cyclo[C(CHCH3)CHCHCHCHCH] adsorbed on Ru(0001) precovered with 2.0 CN per nm² (1.02 nm² cell) was studied in optB88-vdW//rev-vdW-DF2 (remark: the same calculation in rev-vdW-DF2 missed its lab check on clean surfaces), where its formation energy relative to CH4(g) and H2(g) equals 4.83 eV and its adsorption energy penalty vs. the clean surface (positive = weaker binding) equals -0.22 eV.
Zn(hfac) adsorbed on Cu(111) (hfac: hexafluoroacetylacetonate) was studied in rev-vdW-DF2 (remark: this method missed its lab check), where its formation energy (reference states: Zn(s), H2O(g), CH4(g), HF(g), H2(g)) equals 8.57 eV.
Within r²SCAN+rVV10//rev-vdW-DF2, Ru(PF3)4* on Al-terminated RuAl(100) (remark: the same calculation in rev-vdW-DF2 missed its lab check; some starts fell apart, so it may be short-lived) is found to have an energy of formation from Ru(s), HF(g), PH3(g) and H2(g) of -10.35 eV.
Within HSE06 (relaxed in HSE06), an interstitial O2 molecule in amorphous In-Ga-Zn oxide (In:Ga:Zn = 2:3:1) (at a site beside a void where it rests at charge 0 as a triplet O2 molecule, with O bonded to no metal, and O bonded to no metal, Fermi level at the conduction band minimum, against O2 gas) (remark: a learned potential made the glass; not checked against measurements, and a related check on crystals missed; without dispersion; one site in one model; includes a lasting rearrangement of the glass) is found to have an E_f (q = -1) of 0.47 eV.
Within optB88-vdW//rev-vdW-DF2, atomic N adsorbed on Si-terminated MnP-type RhSi(011) (axes b < a < c) (remark: the same calculation in rev-vdW-DF2 missed its lab check) is found to have a formation energy relative to NH3(g) and H2(g) of 1.43 eV.
Within HISS, a Si monovacancy near the interface between Si4O5N2 and Si(001) (3.3 Å into the Si from interface 2, at a site bonded to 4 Si, Fermi level at the VBM of Si, against Si) (remark: one site in one model; includes a wider rearrangement of the stack; the carrier is trapped on other atoms nearby; not converged with the cell's size; not checked against measurements) is found to have an E_f (q = +1) of 2.71 eV.
Si2* on Si-terminated TaSi2(10-12) was studied in r²SCAN+rVV10//rev-vdW-DF2 (remark: the same calculation in rev-vdW-DF2 missed its lab check; the surface itself rearranges), where its formation energy relative to SiH4(g) and H2(g) equals -0.91 eV.
Mo(CO)4(ads) on hex. MoSi2(10-11) (Si-term.) was studied in RPBE//rev-vdW-DF2 (remark: the same calculation in rev-vdW-DF2 missed its lab check), where its energy of formation from Mo(s), CH4(g), H2O(g) and H2(g) equals 7.62 eV.
Within optB88-vdW//rev-vdW-DF2, CH3C adsorbed on the Al/Rh termination of RhAl(110) (remark: the same calculation in rev-vdW-DF2 missed its lab check) is found to have a formation energy relative to CH4(g) and H2(g) of 2.24 eV.
Within r²SCAN+rVV10//rev-vdW-DF2, the molybdenum adatom on Mo(110) with preadsorbed boron at an areal density of 23.2 B atoms/nm² (1.12 nm² cell) (remark: the same calculation in rev-vdW-DF2 missed its lab check on clean surfaces) is found to have an E_f vs. bulk Mo of -0.66 eV and an adsorption energy penalty vs. the clean surface (positive = weaker binding) of -1.84 eV.
an interstitial N2 molecule in amorphous In-Ga-Zn oxide (In:Ga:Zn = 5:1:3) (at a site beside a void where it rests at charge 0 as an N2 molecule, with N bonded to Zn at 2.18 Å, and N bonded to In at 2.53 Å, Fermi level at the conduction band minimum, against N2 gas) was studied in DFT-HSE06 (remark: a learned potential made the glass; not checked against measurements; without dispersion; one site in one model), where its E_f (q = 0) equals 1.81 eV.
Within DFT-HSE06, amorphous Ga2O3 containing one interstitial N2 molecule (mean over sites beside voids, Fermi level at the conduction band minimum, against N2 gas) (remark: a learned potential made the glass; not checked against measurements; without dispersion) is found to have an E_f (q = 0) of 1.13 eV.
Al(MeCp)Cl adsorbed on Al/Sc-terminated Al3Sc(111) was studied in optB88-vdW//rev-vdW-DF2 (remark: the same calculation in rev-vdW-DF2 missed its lab check), where its energy of formation from Al(s), CH4(g), HCl(g) and H2(g) equals 3.55 eV.
chlorine interstitial (Cl_i) in a-InGaZnO4 quenched at a rate of 270 K/ps (at a site where it rests at charge -1 as a chloride ion, with Cl bonded to Zn at 2.27 Å, Zn at 2.31 Å, Zn at 2.80 Å, Fermi level at the conduction band minimum, against ½Cl2) was studied in HISS (remark: a learned potential made the glass; not checked against measurements; one site in one model), where its E_f (q = -1) equals -1.65 eV.
the O2 interstitial in amorphous In-Ga oxide with a cation ratio of In:Ga = 1:1 (at a site beside a void where it rests at charge 0 as a triplet O2 molecule, with O bonded to no metal, and O bonded to no metal, Fermi level at the conduction band minimum, against O2 gas) was studied in HSE06 (relaxed in HSE06) (remark: a learned potential made the glass; not checked against measurements, and a related check on crystals missed; without dispersion; one site in one model), where its E_f (q = 0) equals 0.97 eV, its E_f (q = -1) equals 0.53 eV and its E_f (q = -2) equals 0.69 eV.
one Cl atom replacing one O atom in amorphous In-Ga-Zn oxide (In:Ga:Zn atomic ratio 1:4:1) (at an O site originally bonded to Ga at 1.91 Å, Zn at 1.92 Å, In at 2.44 Å, Fermi level at the conduction band minimum, against ½Cl2 and ½O2) was studied in DFT-HSE06 (remark: a learned potential made the glass; not checked against measurements; one site in one model), where its E_f (q = +1) equals 1.37 eV.